Simulation summary

Q: What does r²SCAN with half a core hole give for an O atom (neighbours In at 2.16 Å (which has 5 O), In at 2.20 Å (5 O), In at 2.22 Å (5 O), In at 2.28 Å (6 O); 2.6 Å from the defect) at an O vacancy (charge +2; the missing O was bonded to 3 In; nearest metals In at 2.2 Å, In at 2.6 Å, In at 2.7 Å, In at 3.4 Å and In at 3.7 Å) in amorphous In$_{2}$O$_{3}$ (remark: such values missed their lab check; a learned potential made the glass; includes a lasting rearrangement of the glass)?
A: The chemical shift of the O K absorption edge onset vs. the same atom with the defect absent is -0.58 eV and the ΔE$_{centroid}$ (O K-edge XAS, relative to the same atom without the defect) is 0.25 eV.

Q: What does r2SCAN give for interstitial Ir in alpha-quartz SiO2 (P3221) (net spin 0 μB at charge -1 and 1 μB at charge -2, in a metastable form at charge -1) (remark: such energies were too low in their lab check)?
A: The vertical optical transition energy for electron ionization at q = -2 is 2.64 eV and the E$_{em}$ for hole capture at q = -2 (vertical, if radiative) is 3.96 eV.